Task: estimate the r²SCAN result for Nb migration by the interstitial mechanism in HfB2 (space group P6/mmm) (remark: not checked against measurements).
Answer: E_m in the (001) plane 1.75 eV, migration energy for three-dimensional diffusion 1.84 eV, true interstitial energy above the ground-state configuration on a host lattice site 0.49 eV and interstitial migration energy E_m along a path that never takes a substitutional site 1.26 eV

Task: estimate the RPBE on r²SCAN geometries result for vacancy-mediated Cd diffusion in ScAl (space group Pm3̄m, no. 221) (occupying the Sc lattice site, associated with a missing Sc atom) (remark: not checked against measurements; the whole cell distorts, so it may depend on the cell's size; an upper bound; activation energies built on it missed their lab check).
Answer: migration energy for three-dimensional diffusion 1.29 eV and energy of the highest solute–vacancy exchange transition state above the lowest-energy solute–vacancy pair 0.98 eV

Q: What does r²SCAN give for Rhᵢ migration in MoC (space group P6̄m2, no. 187) (remark: not checked against measurements)?
A: The E_m in the (001) plane is 1.04 eV, the upper bound on the 3D migration barrier is 2.82 eV, the highest saddle-point energy along the Rh diffusion path relative to bulk Rh is 9.99 eV, the true interstitial energy above the ground-state configuration on a host lattice site is 0.43 eV and the interstitial migration energy E_m along a path that never takes a substitutional site is 2.39 eV.

Q: What does PBEsol on r²SCAN geometries give for vacancy-mediated Mg diffusion in AuAl₂ (space group Fm3̄m, no. 225) (occupying the Al lattice site, associated with a missing Al atom) (remark: not checked against measurements; activation energies built on it missed their lab check)?
A: The migration energy for three-dimensional diffusion is 1.04 eV and the energy of the highest solute–vacancy exchange transition state above the lowest-energy solute–vacancy pair is 0.63 eV.

Q: What does r²SCAN give for diffusion of the Ni self-interstitial along the coincidence interface of NiAl(110) with O-terminated α-quartz SiO2(0001) (matched at 15:8 surface cells, rotated by 30°, SiO2 strained by 2.9% and 0.8%) (remark: this method missed its lab check; an idealized interface; metastable, as the host can rebuild around the defect)?
A: The diffusion barrier along [001] is 1.78 eV, the diffusion barrier along [11̄0] is 1.89 eV, the minimum migration barrier over directions, relative to the bulk value is 1.56 eV and the migration barrier in the easiest direction minus the bulk's, plus the segregation energy is -2.26 eV.

Task: estimate the PBEsol on r²SCAN geometries result for interstitial vanadium diffusion in MoSi₂ (space group I4/mmm, no. 139) (remark: not checked against measurements).
Answer: E_m in the (001) plane 0.69 eV and migration energy for three-dimensional diffusion 1.95 eV

Task: estimate the r²SCAN result for vacancy-mediated Ir diffusion in Os (space group P6₃/mmc, no. 194) (occupying the Os lattice site, associated with a missing Os atom) (remark: not checked against measurements).
Answer: E_m in the (001) plane 3.25 eV, upper bound on the 3D migration barrier 3.41 eV, energy of the highest solute–vacancy exchange transition state above the lowest-energy solute–vacancy pair 3.02 eV and solute–vacancy binding energy (positive = attractive) 0.19 eV

Task: estimate the r²SCAN result for vacancy-mediated Ni diffusion in NbSi₂ (space group P6₂22, no. 180) (occupying the Si lattice site, associated with a missing Si atom) (remark: not checked against measurements; activation energies built on it missed their lab check).
Answer: diffusion barrier along [001] 0.78 eV, upper bound on the 3D migration barrier 1.10 eV and energy of the highest solute–vacancy exchange transition state above the lowest-energy solute–vacancy pair 0.78 eV

Q: What does GGA-PBEsol give for diffusion of the pair of substitutional O and a vacancy on N sites along the Σ5 (310)[001] symmetric tilt grain boundary in rock-salt TiN (remark: not checked against measurements)?
A: The diffusion barrier along [001] is 3.23 eV, the diffusion barrier along [13̄0] is 2.82 eV, the minimum migration barrier over directions, relative to the bulk value is -0.54 eV and the migration barrier in the easiest direction minus the bulk's, plus the segregation energy is -1.58 eV.

Task: estimate the RPBE on r²SCAN geometries result for Pd migration by the vacancy mechanism in W2C (space group P-31m) (on W's site, paired with a vacancy of W) (remark: not checked against measurements; activation energies built on it missed their lab check).
Answer: diffusion barrier along [001] 3.00 eV, upper bound on the 3D migration barrier 3.17 eV and energy of the highest solute–vacancy exchange transition state above the lowest-energy solute–vacancy pair 1.33 eV

Q: What does HSE give for Feᵢ migration in cubic Y₂O₃ (space group Ia3̄, no. 206) (path: the lowest for long-range travel, charge +3) (remark: not checked against measurements)?
A: The migration energy is 1.53 eV and the ΔV_m (> 0 if the migration barrier rises under compression) is -2.3 Å³.

Q: What does RPBE on r²SCAN geometries give for La migration by the vacancy mechanism in TaN (space group P-62m) (on Ta's site, paired with a vacancy of Ta) (remark: not checked against measurements; a structure wasn't relaxed in its final electronic state; activation energies built on it missed their lab check)?
A: The diffusion barrier along [001] is 4.68 eV, the upper bound on the 3D migration barrier is 4.81 eV and the energy of the highest solute–vacancy exchange transition state above the lowest-energy solute–vacancy pair is 4.43 eV.

Q: What does r²SCAN give for C migration by the vacancy mechanism in theta-Al2O3 (space group C2/m) (path: the lowest for long-range travel along one line, on O's site, paired with a vacancy of O, charge -2) (remark: not checked against measurements)?
A: The migration energy is 3.87 eV.

Q: What does RPBE on r²SCAN geometries give for vacancy-mediated Cd diffusion in CoSi₂ (space group Fm3̄m, no. 225) (occupying the Si lattice site, associated with a missing Si atom) (remark: not checked against measurements; a structure wasn't relaxed in its final electronic state; activation energies built on it missed their lab check)?
A: The migration energy for three-dimensional diffusion is 1.65 eV and the energy of the highest solute–vacancy exchange transition state above the lowest-energy solute–vacancy pair is 1.65 eV.

Task: estimate the RPBE on r²SCAN geometries result for vacancy-mediated Pd diffusion in Ru₂Al₃ (space group I4/mmm, no. 139) (starting from an Pd_Al–V_Al pair, whose minimum-energy arrangement puts Pd on the Ru sublattice) (remark: not checked against measurements; an upper bound; activation energies built on it missed their lab check).
Answer: E_m in the (001) plane 1.24 eV, upper bound on the 3D migration barrier 2.74 eV and energy of the highest solute–vacancy exchange transition state above the lowest-energy solute–vacancy pair 0.42 eV

Q: What does GGA-PBEsol give for diffusion of the Mo self-interstitial along the coincidence interface of tetragonal MoSi2(110) with N-terminated wurtzite AlN(000-1) (domain-matched at 4:9 surface unit cells, 0.1° twist, AlN carrying strains of -2.8% and -3.1%) (remark: the same calculation in r2SCAN missed its lab check; an idealized interface; the defect's lowest form includes an antisite, and might come apart)?
A: The diffusion barrier along [1̄11] is 2.00 eV, the migration energy in the plane, orthogonal to [1̄11] is 2.00 eV, the minimum migration barrier over directions, relative to the bulk value is 0.77 eV and the migration barrier in the easiest direction minus the bulk's, plus the segregation energy is -6.09 eV.